Calculated properties

With r²SCAN, we obtain for tetragonal TaNiRhCu intermetallic (I-4m2, tetragonal) a bulk modulus of 238 GPa.
When Nd(IO3)3 (phase not stated) is measured, the formation enthalpy is -332 kcal/mol (298 K). Calculations on Nd(IO3)3 (P21/c) with r²SCAN yield an E_form of -1.05 eV atom⁻¹.
With r²SCAN, we obtain for NaYCu2Sb2 (P-3m1) a wavelength of the reflectance dip of 460 nm and a R at the reflectance dip of 37 %.
Calculations on monoclinic iron aluminum oxide (Fe3Al5O12) (C2/m, monoclinic) with r²SCAN+U yield a hole mass 3° off the bc-plane normal of 12 m_0 and a hole effective mass along the b axis of 19 m_0.
Calculations on hexagonal YbCdPb intermetallic (P-62m, hexagonal) with r²SCAN yield an ytterbium 5d occupation number per atom of 1.8, a barycentre of the filled part of the Yb 5d band referenced to the Fermi energy of -3.53 eV, an ytterbium 4f occupation number per atom of 13.8, a barycentre of the filled part of the Yb 4f band referenced to the Fermi energy of -0.36 eV, a cadmium 4d occupation number per atom of 9.9 and a barycentre of the filled part of the Cd 4d band referenced to the Fermi energy of -9.60 eV.
With r²SCAN+rVV10, we obtain for triclinic C13H18N2O7 (P1, triclinic) a nitrogen 2p occupation number per atom of 3.6 and a centroid of the occupied N 2p PDOS (E_VBM = 0) of -6.01 eV.
With r²SCAN, we obtain for tetragonal RhPt9Sn2 intermetallic (P4/mmm, tetragonal) an E_form of -0.22 eV atom⁻¹.
Calculations on monoclinic cesium manganese indium bromide (CsMnInBr4) (P2_1/m, monoclinic) with r²SCAN+U+rVV10 yield a distance between the nearest manganese and bromine atoms of 2.48 Å, a distance between the nearest indium and bromine atoms of 3.10 Å and a distance between the nearest cesium and bromine atoms of 3.54 Å.
Calculations on tetragonal Y4SbTe3 (I4/mmm, tetragonal) with r²SCAN+rVV10 yield a L* (CIELAB colour) of 50, a redness (a*) of -4, a CIELAB yellow-blue coordinate b* of -11 and a chroma C* of 12.
With r²SCAN, we obtain for Ag3Au (I4/mmm) a silver 4d occupation number per atom of 9.9, a barycentre of the filled part of the Ag 4d band referenced to the Fermi energy of -4.70 eV, a gold 5d occupation number per atom of 9.8 and a barycentre of the filled part of the Au 5d band referenced to the Fermi energy of -4.33 eV.
Calculations on tetragonal BaRh2GeAs (I4mm, tetragonal) with r²SCAN yield an E_form of -0.89 eV atom⁻¹.
Calculations on Y6SiAs2Se3 (C2/m) with r²SCAN yield an average interband ε₂ between 800 and 2500 nm of 1.4.
Calculations on tetragonal Ba2CuO2F2 (I4/mmm, tetragonal) with r²SCAN yield a bulk modulus of 88 GPa.
Calculations on Sc4AuZn3 (P4/mmm) with r²SCAN yield an imaginary part of the interband dielectric function at 0.5 eV of 84, an imaginary part of the interband dielectric function at 0.75 eV of 32, an imaginary part of the interband dielectric function at 1 eV of 15, an imaginary part of the interband dielectric function at 1.25 eV of 16, an imaginary part of the interband dielectric function at 1.5 eV of 18 and an imaginary part of the interband dielectric function at 2 eV of 13.
With r²SCAN, we obtain for ZrNi3Ga2 (P63/mmc) an imaginary part of the interband dielectric function at 3 eV of 14 and an imaginary part of the interband dielectric function at 5 eV of 8.8.
Calculations on monoclinic ZrSe2Br2 (C2/m, monoclinic) with r²SCAN+SOC yield a VB spin splitting of 0.00 meV, a k-linear spin-splitting coefficient of the valence band of 0.00 eV Å, a conduction-band spin splitting Δ_c of 0.00 meV and a k-linear conduction-band spin-splitting coefficient of 0.00 eV Å.
With r²SCAN+U, we obtain for Ba3Fe2NpO9 (P-3m1) a V/N of 13.9 A^3/atom.
With r²SCAN, we obtain for hexagonal Y3Mg3RhCuGa (P-6, hexagonal) a bulk modulus of 68 GPa.
Calculations on cubic barium platinum germanide (BaPtGe) (P2_13, cubic) with r²SCAN yield a calculated energy gap including spin-orbit interaction of 0.00 eV.
With r²SCAN shifted to the HSE06 gap+SOC, we obtain for orthorhombic rubidium lead bromide (Pnma, orthorhombic) an optical absorption edge at 1 μm⁻¹ (direct transitions only) of 3.23 eV, a calculated energy difference ΔE (absorption onset minus band gap) of 0.13 eV, an optical absorption edge at 10 μm⁻¹ (direct transitions only) of 3.75 eV, a direct optical absorption coefficient α at λ = 589 nm of 0.00 per μm and a limiting efficiency of a 0.5-micrometre-thick solar cell based on the direct absorption spectrum of 2.5 %.
Calculations on hexagonal PrAuSn intermetallic (P6_3/mmc, hexagonal) with r²SCAN yield a L* (CIELAB colour) of 74, a redness (a*) of 1, a CIELAB yellow-blue coordinate b* of 10 and a chroma C* of 10.
Calculations on the 121Sb Mössbauer spectrum of rhombohedral cesium sodium gold antimonide (CsNa2Au3Sb2) (R-3m, rhombohedral) with r²SCAN+rVV10 yield an isomer shift at Sb nuclei (InSb standard) of 0.43 mm/s, a Sb quadrupole coupling constant of -2.40 mm/s, a principal component of the electric field gradient at the antimony site of 5.46 ×10²¹ V/m² and a η of the EFG at Sb of 0.00.
Calculations on orthorhombic HfPtZn2 intermetallic (Cmcm, orthorhombic) with r²SCAN yield a hafnium 5d occupation number per atom of 3.3, a barycentre of the filled part of the Hf 5d band referenced to the Fermi energy of -2.73 eV, a platinum 5d occupation number per atom of 9.0, a barycentre of the filled part of the Pt 5d band referenced to the Fermi energy of -4.07 eV, a zinc 3d occupation number per atom of 10 and a barycentre of the filled part of the Zn 3d band referenced to the Fermi energy of -7.56 eV.
With r²SCAN+rVV10 shifted to the HSE06 gap, we obtain for triclinic C8H3B2Br4MnO3 (P-1, triclinic) a refractive index at 589 nm for light polarized at 41° to b of 1.85, a principal refractive index at 589 nm (21° from a) of 1.93 and a refractive index at 14° from [001] at a wavelength of 589 nm of 1.95.
Calculations on cubic ThRu2 intermetallic (Fd-3m, cubic) with r²SCAN yield a thorium 6d occupation number per atom of 2.7, a barycentre of the filled part of the Th 6d band referenced to the Fermi energy of -2.76 eV, a thorium 5f occupation number per atom of 0.7, a barycentre of the filled part of the Th 5f band referenced to the Fermi energy of -1.71 eV, a ruthenium 4d occupation number per atom of 7.2 and a barycentre of the filled part of the Ru 4d band referenced to the Fermi energy of -2.40 eV.
With r²SCAN+rVV10 shifted to the HSE06 gap, we obtain for K3As2Br9 (P-3m1) a static index of refraction (electronic only) of 2.26, a high-frequency dielectric constant ε_∞ of 5.11, an index of refraction n for 589 nm light of 2.53, a Δn(λ → ∞) of 0.016, an optical anisotropy Δn (589 nm) of 0.047 and an optical absorption edge at 1 μm⁻¹ (direct transitions only) of 2.47 eV.
With r²SCAN, we obtain for monoclinic ZrTi3Nb3 intermetallic (P2_1/m, monoclinic) an E_form of 0.08 eV atom⁻¹.
With r²SCAN, we obtain for Mn2FeSi (Pmmm) a slope of ln(magnetic moment) vs. ln(volume) of 1.33 and a hydrostatic bulk modulus of 120 GPa.
With r²SCAN, we obtain for tetragonal molybdenum ruthenium silicide (MoRu3Si2) (P4/mmm, tetragonal) (remark: metallic, and in good metals electrons carry most of the heat) a Pugh's ratio B/G of 2.09, a v_l of 7.03 km/s, a shear sound velocity of 3.80 km/s, an average elastic wave velocity v_m of 4.24 km/s, a Debye temperature T_D of 536 K and a minimal lattice thermal conductivity (k_min) of 1.5 W/(m·K).
With r²SCAN, we obtain for trigonal yttrium copper tin germanide (Y2Cu2SnGe) (P3m1, trigonal) an yttrium 4d occupation number per atom of 2.2, a barycentre of the filled part of the Y 4d band referenced to the Fermi energy of -2.82 eV, a copper 3d occupation number per atom of 9.7, a barycentre of the filled part of the Cu 3d band referenced to the Fermi energy of -3.55 eV, a tin 5s occupation number per atom of 1.3 and a barycentre of the filled part of the Sn 5s band referenced to the Fermi energy of -8.14 eV.
Calculations on orthorhombic Sr3Ni3Cu intermetallic (Cmcm, orthorhombic) with r²SCAN yield a plasma frequency ω_p of 2.51 eV, a Fermi velocity v_F (rms) of 2.93 ×10⁵ m/s, a figure of merit ρ_0λ of 24.6 ×10⁻¹⁶ Ω m², a minimum plasma energy ħω_p of 2.21 eV, a largest principal plasma frequency of 2.89 eV and a product of bulk resistivity and mean free path (ρ_0λ) along the optimal axis of 19.7 ×10⁻¹⁶ Ω m².
Calculations on triclinic C4H9NOS2 (P-1, triclinic) with r²SCAN+rVV10 yield a carbon 2p occupation number per atom of 2.9, a centroid of the occupied C 2p PDOS (E_VBM = 0) of -5.43 eV, a hydrogen 1s occupation number per atom of 0.6, a centroid of the occupied H 1s PDOS (E_VBM = 0) of -5.59 eV, an oxygen 2p occupation number per atom of 4.5 and a centroid of the occupied O 2p PDOS (E_VBM = 0) of -4.03 eV.